Calculated properties

Crystal  Space group  Case  Functional  Remark  Result
CH3CH(CH3)CH3 at Al-terminated ZrAl3(110) (D0₂₃ phase)  -  -  detailed balance with unit sticking on rev-vdW-DF2  this method missed its lab check on binding energies  log10 of the desorption rate constant in s⁻¹ at 200 °C 11.7; log10 of the desorption rate constant in s⁻¹ at 300 °C 12.2; log10 of the desorption rate constant in s⁻¹ at 400 °C 12.5
hydroxylated α-cristobalite SiO2(101) (single silanols, 4.9 OH/nm²)  -  reaction Ga-O-H* + ZrCl4 → Ga-O-ZrCl3* + HCl (next cycle's ligand exchange; following O-H* + GaMe3 → O-GaMe2* + CH4 and then O-GaMe2* + H2O → O-GaMe(OH)* + CH4 and then O-GaMe(OH)* + H2O → O-Ga(OH)2* + CH4; the grafted Ga is bonded to one O and one OH of the surface), slab area 1.63 nm² per cell  transition-state theory on HSE06-D3(BJ)//r2SCAN+rVV10  r2SCAN+rVV10 missed its lab check on barriers; the products lie above the transition state; the starting surface has a lower form  log10 k for the surface reaction of the adsorbed reactant (k in s⁻¹, 100 °C) 0.3; log10 k for the surface reaction of the adsorbed reactant (k in s⁻¹, 200 °C) 3.0; log10 k for the surface reaction of the adsorbed reactant (k in s⁻¹, 300 °C) 4.8; log10 k for the surface reaction of the adsorbed reactant (k in s⁻¹, 400 °C) 6.1
gas-phase dissociative ionization e⁻ + YCl2(NEt2) → YCl(NEt2) + Cl⁺ + 2 e⁻  -  -  ωB97M-V//ωB97X-D3(BJ)  not checked against measurements  thermochemical threshold at 0 K 18.44 eV
a-InZnO (In:Zn = 2:1)  -  O atom (bonded to 3 In; 2.77 Å from the defect) at an O vacancy with one H 2.7 Å away (charge -1; as H on metal; the missing O was bonded to 3 In and 1 Zn; the metals nearest to the vacant site are In at 1.5 Å, In at 2.1 Å, Zn at 2.2 Å, In at 2.4 Å and In at 3.7 Å)  HSE06 on r2SCAN geometries  such values missed their lab check; a learned potential made the glass; it may ionize in a larger cell; metals trap two of the electrons, and in HSE06 such forms are almost never as stable as charge +1  ¹⁷O quadrupolar coupling constant C_Q 4.43 MHz
β-Ga2O3  C2/m  vanadium (V, which isn't a vacancy) on Ga's site, charge 0, spin 1, on the Ga site with 6 O at a mean 2.00 Å, about Cs symmetry, nucleus: Ga with 4 O at 1.83 to 1.86 Å, 3.34 Å from the atom with the most spin, mean of 2 alike  DD-PBE0 on HSE06 geometries  -  ⁶⁹Ga quadrupolar coupling constant CQ 15.9 MHz; spin density integrated over the atom's Voronoi cell 0.003 electrons
N substituting for O near the a-HfO2/a-InGaZn4O7 interface  -  0.7 Å from interface 2 in a-HfO2, coordinated by 3 Hf  DFT-r2SCAN  one site in one model; not converged with the cell's size; the same calculation in HSE06 missed its lab check  U_eff = E(q+1) + E(q−1) − 2E(q) at q = 0 -0.20 eV
the gas-phase protolysis Mo(NH2)2F4 + NH3 → Mo(NH2)3F3 + HF  -  -  ωB97X-D3(BJ)  -  first reactant's reacting Mo–F bond length 1.87 Å; Mayer's bond order for the reacting molybdenum-fluorine bond in the first-listed reactant 0.85; q(Mo) (Hirshfeld, reactant 1) 1.01 e; separation between the H and N atoms of the second reactant's reacting bond 1.01 Å; Mayer bond order of the second reactant's reacting hydrogen–nitrogen bond 1.00
the gas-phase dissociative ionization e⁻ + MgCpCl → MgCl + Cp⁺ + 2 e⁻  -  -  B2GP-PLYP-D3(BJ)//ωB97X-D3(BJ)  not checked against measurements  thermochemical threshold at 0 K 11.78 eV
an extra Cl atom in amorphous Ti42C17N41  -  mean over cells, without zero-point energy  PBEsol on rescaled r2SCAN geometries  not checked against measurements; the glass itself settled at a saddle, which makes this unsure; an unconverged hop may be higher; leaves out a cell with no converged saddle; for H in metallic glasses such barriers are mostly above the measured ones; a learned potential made the glass  Ea for permeation from Cl2(g) per atom 2.56 eV
monoclinic (P21/c) Hf0.5Zr0.5O2 with Ba on 6.25% of the cation sites and W on 6.25% of the cation sites  -  stress-free, one quasi-random Hf14Zr14Ba2W2O64 cell  r2SCAN+rVV10  -  Z*(Ba), mean 2.92 e; Z*(Hf), mean 5.26 e; Z*(Zr), mean 5.31 e; Z*(W), mean 6.99 e; Z*(O), mean -2.62 e
gas-phase dissociative ionization e⁻ + MgCp(SMe) → MgCp + SMe⁺ (rearranged) + 2 e⁻  -  -  CCSD(T)//ωB97X-D3(BJ)  not checked against measurements  thermochemical threshold at 0 K 11.16 eV
a-GaZnO (Ga:Zn = 2:1)  -  24 Zn atoms, pristine, quenched model 6  DFT-r2SCAN  not checked against measurements; a learned potential made the glass  standard deviation of per-atom Zn 1s binding-energy shifts in the initial-state approximation 0.27 eV; lowest Zn 1s core-electron binding energy (CEBE) shift from the site average in the initial-state picture -0.43 eV; highest initial-state Zn 1s binding energy minus the mean for the same atoms 0.59 eV
TiTaN2  I41/amd  Si migration by the vacancy mechanism, an ordered alloy, on N's site, paired with a vacancy of N  DFT-r2SCAN  this method missed its lab check; diffusion in real samples may be far faster  Q with thermal equilibrium vacancies (relative to N2) 4.15 eV
H_i close to the Ge(111)–GeO2 boundary  -  depth 6.2 Å in Ge (interface 1), bonded to 2 Ge in charge state +1 and to 1 Ge in charge state -1  TASK  one site in one model; the same calculation in HSE06 missed its lab check  U_eff = E(q+1) + E(q−1) − 2E(q) at q = 0 -0.31 eV
reaction Ir(CH2CHCHCH2)(Cp)* → Ir(cyclo[CCHCHCHCH])(CH2CHCHCH2)* + H* on Ir(211) precovered with 7.7 CO per nm²  -  cell cross-section 1.82 nm^2  optB88-vdW//rev-vdW-DF2  the same calculation in rev-vdW-DF2 missed its lab check on clean surfaces' barriers  transition-state energy relative to the adsorbed reactant 1.18 eV; saddle-point energy with respect to the gaseous reactant -1.77 eV; coverage-induced shift of the transition-state energy from its clean-surface value, both relative to the gas phase 2.17 eV
amorphous indium gallium zinc oxide with an atomic ratio of In:Ga:Zn = 1:3:6  -  Ga atom (neighbours O at 1.83, 1.87, 1.88 and 1.93 Å; nearest metal Ga at 2.93 Å; 4.08 Å from the defect) at an O vacancy holding one H (charge 0; as H on metal; the missing O was bonded to 1 Ga and 3 Zn; nearest metals Zn at 1.8 Å, Zn at 2.0 Å, Ga at 2.2 Å, Zn at 2.5 Å and Zn at 3.2 Å)  DFT-r2SCAN  a learned potential made the glass; this form is never the stable one in HSE06  s-projected atomic spin population (PAW sphere) 0.009 electrons; atomic p spin population (PAW sphere) 0.008 electrons; atomic d spin population ρd within the PAW radius 0.005 electrons
amorphous In-Ga-Zn oxide (In:Ga:Zn = 3:1:1)  -  O atom (bonded to 2 In and 1 Ga; 3.19 Å from the defect) at an O vacancy holding two H (charge +2; as one H on metal and a hydroxyl; the missing O was bonded to 3 In and 1 Zn; nearest metals In at 2.1 Å, In at 2.2 Å, Zn at 2.7 Å, In at 2.7 Å and Zn at 2.9 Å)  LAK on r2SCAN geometries  such values missed their lab check; a learned potential made the glass  ¹⁷O quadrupolar coupling constant C_Q 5.06 MHz
Mo2C  Pbcn  interstitial Ta (Ta_i) diffusion, cell edges ordered a < c < b  optB86b-vdW on r2SCAN geometries  not checked against measurements  migration barrier in all three dimensions 1.79 eV; highest saddle-point energy along the Ta diffusion path relative to bulk Ta 6.65 eV; E_int − E_min, with E_int for the true interstitial and E_min for the lowest-energy form, on a host site 0.81 eV; migration barrier for purely interstitial diffusion, without occupying a host lattice site 1.02 eV
HfSiO4  I41/amd  Fe on Hf's site, charge -2, spin 2, about D2d symmetry, nucleus: O with 1 Si at 1.60 Å, 1 Hf at 2.15 Å and 1 Fe at 2.16 Å, 2.16 Å from the atom with the most spin, mean of 4 alike  PBEsol on HSE06 geometries  -  ¹⁷O Fermi contact term -12.8 MHz; ¹⁷O anisotropic hfi parameter (A∥ − a)/2 -1.69 MHz; spin density integrated over the atom's Voronoi cell 0.035 electrons
GaAs  -  Sn_Ga-V_As associate, total magnetic moment 1 μB for q = +1 and 0 μB for q = 0, metastable configuration at q = +1  DFT-r2SCAN  one charge is never the lowest (negative U); this method missed its lab check  (+1/0) CTL above the VBM 0.28 eV; (+1/0) CTL below the CBM 0.68 eV
amorphous InGaZnO4 bearing 6.9 OH groups per square nanometer  -  F atom (in F4HMoO; bonded to Mo; accepting an H bond from O; one of 4 alike) of the adsorbed product of the step O-MoF5* + H2O → O-MoF4(OH)* + HF (earlier: MoF6 binds at O-H and loses F as HF), θ = 0.86 nm⁻²  PBEsol ΔSCF on r2SCAN+rVV10 geometries  not checked against measurements; one small patch, and a learned potential made the glass; the surface is metastable, as it has a lower form; the product may have lower forms  F 1s core-level shift (CLS) from the line of F bound to Mo in gas-phase MoF6 -3.67 eV
normal Si-Si bond close to the Si(001)/SiO2 interface in model 3  -  1.6 Å into the Si from interface 1, total charge 0, reaction: Si-Si + HCl → Si-Cl + H-Si  HISS + transition-state theory with a kT/h prefactor  one path at one site in one model; more than one step, with one saddle converged; not checked against measurements  log10 of the zero-point-energy-corrected forward reaction frequency in Hz (s⁻¹) at 125 °C -6.9; log10 of the zero-point-energy-corrected forward reaction frequency in Hz (s⁻¹) at 400 °C 1.4; log10 kr (s⁻¹, ZPE-corrected, T = 125 °C) -0.6; log10 kr (s⁻¹, ZPE-corrected, T = 400 °C) 5.2
pristine monoclinic ZrO2(001)  -  O atom (in CH3O; bonded to C, and to 2 Zr of the surface) of reacted MeOH (split into CH3O (on Zr) and H (on O)), θ = 0.93 nm⁻²  PBEsol ΔSCF on r2SCAN+rVV10 geometries  its lab check passed, but had no case like this; the surface is metastable, as it has a lower form; other products may be lower  O 1s core ionization energy (relative to the vacuum level of the surface with no adsorbate, calibrated using one experimental peak) 537.08 eV; O 1s chemical shift referenced to the substrate's own O 1s line 1.27 eV
AlAs  -  Si_Al-Si_Al associate, charge 0, atom: Si with 3 As at 2.40 Å and 3 Al at 2.94 to 2.96 Å, part of the defect  DFT-r2SCAN  -  ground-state Bader charge of Si 0.59 e